Calculated properties

Task: estimate the PET-OMAD-S (machine-learned potential) result for Au2CaBaAsP [C2/m, #12].
Answer: K0 66 GPa

Q: What does DFT (LDA) give for VK2I3F [Immm, #71]?
A: The N(E) within ~0.2 eV of EF is 0.366 states/eV per atom, the spin polarization near the Fermi level is 100 % and the maximum atom-resolved spin moment is 3.060 μ_B.

Q: What does DFT-PBEsol give for CsBr2 [C2/m, #12]?
A: The static dielectric constant is 9.7.

Q: What does DFT (r2SCAN) give for Rb2MnCl4 [I4/mmm]?
A: The formation energy is -2.03 eV/atom.

Q: What does revM11 give for Zn3Cd3MgS7 [R3m, #160] (remark: doubtful: the k-mesh, or the interpolation on it, may be too coarse)?
A: The calculated E_gap is 11.69 eV.

Q: What does DFT-PBEsol give for AlLa3O [Pm-3m, #221]?
A: The mean atomic volume is 24.5 Å³/atom.

Task: estimate the DFT (r2SCAN) result for AuCoP [F-43m].
Answer: calculated E_gap 0.00 eV

Task: estimate the DFT-PBEsol result for Zn2Ba2PSbF2 [P4mm, #99] (remark: without LO-TO splitting).
Answer: ω_max(Γ) 284 1/cm

Q: What does PET-MAD-S 1.6 (machine-learned potential) give for La6SbAs2Te3 [C2/m, #12]?
A: The formation energy is -1.81 eV/atom.

Q: What does r2SCAN+rVV10 give for 2H-WTe2 (uniaxial strain ε = +0.8% along [0001])?
A: The strain-induced change in total energy is 0.211 meV atom⁻¹ and the applied uniaxial stress (σ > 0 for tension) is 0.326 GPa.

Q: What does DFT (r2SCAN) give for HfSnO4 [P21/c]?
A: The mean atomic volume is 12.4 Å³/atom.

Q: What does PBEsol+DMFT give for TiS3 [P21/m, #11]?
A: The calculated E_gap is 0.36 eV.
As measured, it has a band gap of 1.3 eV.